{"formula": "wurtzite gallium monoarsenide", "xc": "LDA", "Hill shear modulus [GPa]": 45.36, "VRH-averaged elastic modulus E [GPa]": 112.9, "single-crystal elastic constant C11 [GPa]": 140.3, "single-crystal elastic constant C12 [GPa]": 47.39, "single-crystal elastic constant C13 [GPa]": 30.83, "experiment": "GaAs (F-43m): shear modulus = 46.6 GPa, Young's modulus = 119 GPa (single crystal)"}
{"formula": "ordered AlP0.25As0.75", "sg": "I-42m", "xc": "MACE-MPA-0 (machine-learned potential)", "Hill shear modulus [GPa]": 38.51, "VRH-averaged elastic modulus E [GPa]": 100.9, "single-crystal elastic constant C11 [GPa]": 121.7, "single-crystal elastic constant C12 [GPa]": 71.68, "single-crystal elastic constant C13 [GPa]": 72.21, "single-crystal elastic constant C33 [GPa]": 121.8}
{"formula": "2H-elemental silicon", "xc": "r2SCAN+rVV10", "remark": "doubtful", "Hill shear modulus [GPa]": 67.26, "VRH-averaged elastic modulus E [GPa]": 164.4, "Poisson's ratio νH in the Hill approximation": 0.222, "theoretical Vickers hardness (Hv, empirical model) [GPa]": 10.16, "speed of sound (longitudinal, polycrystalline) [km/s]": 8.997, "vt (polycrystal) [km/s]": 5.380, "experiment": "Si (Fd-3m): shear modulus = 68.1 GPa (Voigt average of single-crystal constants), Young's modulus = 170 GPa (single crystal, bulk value), longitudinal speed of sound = 8.95 km/s (298 K, isotropic average from elastic moduli); Si (cubic, Fd-3m): Knoop hardness = 1150 kgf/mm² (298 K); Si (diamond cubic, Fd-3m): Poisson's ratio = 0.28 (300 K, (100) orientation); Si (diamond, Fd-3m): transverse speed of sound = 5845 m/s (298 K)"}
{"formula": "VFe2Al", "sg": "Fm-3m", "xc": "PBEsol", "Hill shear modulus [GPa]": 147.8, "VRH-averaged elastic modulus E [GPa]": 367.4, "Poisson's ratio νH in the Hill approximation": 0.243, "speed of sound (longitudinal, polycrystalline) [km/s]": 7.876, "vt (polycrystal) [km/s]": 4.587, "elastic Debye temperature θD [K]": 677.0}
{"formula": "FeCo9", "sg": "Amm2", "xc": "EAM (force field)", "Hill shear modulus [GPa]": 60.84, "VRH-averaged elastic modulus E [GPa]": 164.2}
{"formula": "Ba2CaTi3O9", "sg": "P4/mmm", "xc": "rigid-ion Morse (force field)", "Hill shear modulus [GPa]": 89.45, "VRH-averaged elastic modulus E [GPa]": 227.5, "single-crystal elastic constant C11 [GPa]": 240.1, "single-crystal elastic constant C12 [GPa]": 135.5, "single-crystal elastic constant C13 [GPa]": 127.0, "single-crystal elastic constant C33 [GPa]": 237.2}
{"formula": "antifluorite dimagnesium plumbide", "xc": "WC", "Hill shear modulus [GPa]": 23.91, "VRH-averaged elastic modulus E [GPa]": 59.74, "single-crystal elastic constant C11 [GPa]": 67.49, "single-crystal elastic constant C12 [GPa]": 25.86, "single-crystal elastic constant C44 [GPa]": 26.22, "Poisson's ratio νH in the Hill approximation": 0.249, "experiment": "shear modulus = 28.3 GPa, Young's modulus = 68.2 GPa, C11 = 71.7 GPa, C12 = 22.1 GPa, C44 = 30.9 GPa, Poisson's ratio = 0.21"}
{"formula": "lonsdaleite (carbon)", "xc": "GFN1-xTB (tight binding)", "Hill shear modulus [GPa]": 513.4, "VRH-averaged elastic modulus E [GPa]": 1164, "single-crystal elastic constant C11 [GPa]": 1258, "single-crystal elastic constant C12 [GPa]": 215.1, "single-crystal elastic constant C13 [GPa]": 94.84, "single-crystal elastic constant C33 [GPa]": 1437, "experiment": "C (diamond, Fd-3m): shear modulus = 535 GPa (isotropic average), Young's modulus = 1200 GPa (298 K)"}
{"formula": "Ca2SbI", "sg": "P3m1", "xc": "PBEsol", "Hill shear modulus [GPa]": 4.87, "VRH-averaged elastic modulus E [GPa]": 13.79, "single-crystal elastic constant C11 [GPa]": 43.92, "single-crystal elastic constant C12 [GPa]": 17.04, "single-crystal elastic constant C13 [GPa]": 18.82}
{"formula": "TaNbC2", "sg": "P-6m2", "xc": "MACE-MPA-0 (machine-learned potential)", "Hill shear modulus [GPa]": 77.41, "VRH-averaged elastic modulus E [GPa]": 212.9, "Poisson's ratio νH in the Hill approximation": 0.375, "speed of sound (longitudinal, polycrystalline) [km/s]": 6.400, "vt (polycrystal) [km/s]": 2.859, "elastic Debye temperature θD [K]": 407.8}
{"formula": "Sr2HfZrO6", "sg": "C2/m", "xc": "MACE-MPA-0 (machine-learned potential)", "Hill shear modulus [GPa]": 83.60, "VRH-averaged elastic modulus E [GPa]": 212.4, "Poisson's ratio νH in the Hill approximation": 0.271, "speed of sound (longitudinal, polycrystalline) [km/s]": 6.477, "vt (polycrystal) [km/s]": 3.633, "elastic Debye temperature θD [K]": 497.3}
{"formula": "NiMn", "sg": "P4/mmm", "case": "on the lattice of IrMn", "xc": "SevenNet-0 (machine-learned potential)", "Hill shear modulus [GPa]": 12.42, "VRH-averaged elastic modulus E [GPa]": 35.77, "single-crystal elastic constant C11 [GPa]": 126.9, "single-crystal elastic constant C12 [GPa]": 93.03, "single-crystal elastic constant C13 [GPa]": 89.18, "single-crystal elastic constant C33 [GPa]": 107.9}